Computed values

At the HSE06-D3(BJ)//r²SCAN+rVV10 level, the reaction PH2* + H* → PH* + H2(g) (elimination from an adsorbed fragment; the group's H leaves with the other site's H) at the two atoms of one dimer (Ge-PH2 and Ge-H) on otherwise H-covered Ge(001)-2×1 (2.56 nm² cell) (remark: not checked against measurements; the path's product lies well above the lowest) shows a reaction energy (to the separated products) of 2.13 eV, a reaction energy (to the adsorbed products, before desorption) of 2.07 eV and a desorption energy of the gaseous product of 0.05 eV.

According to RPBE//rev-vdW-DF2, CH$_3$CH$_2$OH* → CH$_3$CH$_2$O* + H* on Cp-precovered Ir(111) (1.9 Cp/nm²) (1.61 nm² cell) (remark: not checked against measurements; the layer has a lower arrangement that the search missed) has a reaction energy (each species adsorbed separately) of 0.18 eV.

At the HSE06-D3(BJ)//r²SCAN+rVV10 level, the reaction O-AlMe2* + O3 → O-AlMe(OOOMe)* (oxidant's insertion; following O-H* + AlMe3 → O-AlMe2* + CH4; the grafted Al is bonded to one O and one OH of the surface) on α-cristobalite SiO2(101) with 4.9 single silanols per nm² (1.63 nm² cell) (remark: not checked against measurements) shows a reaction energy (from the separated reactants to the product) of -3.22 eV and a reaction energy (from the separated reactants to the product, at the best site found) of -3.69 eV.

According to r²SCAN+rVV10//rev-vdW-DF2, SiFN(CH$_3$)$_2$* dissociation to SiN(CH$_3$)$_2$* and F* on Mo/Si-terminated t-MoSi$_2$(110) (remark: not checked against measurements) has a reaction energy (each species adsorbed separately) of 0.68 eV.